Simulation summary

* Pb5Si4C3 (space group Pm): PBEsol atomic volume 22.7 A^3/atom